Al2BAs3 (P3m1), neutral Al vacancy (site 1 of 2), 24-atom cell, from the pure elements / DFT-PBEsol (remark: doubtful) / energy of formation: 2.49 eV